Computed values

Q: What does MACE-MPA-0 (machine-learned potential) give for BaCa3Rh6Cu2 (R3m, rhombohedral)?
A: The V/N is 18.7 Å³ per atom.

Task: estimate the HSE result for AuAlS2 (I-42d).
Answer: V/N 20.8 Å³ per atom

Q: What does SevenNet-l3i5 (machine-learned potential) give for WMoRuCu (Pmm2, orthorhombic)?
A: The V/N is 14.5 Å³ per atom.

Task: estimate the r²SCAN result for Si5CSn4 (R3m, rhombohedral).
Answer: V/N 23.5 Å³ per atom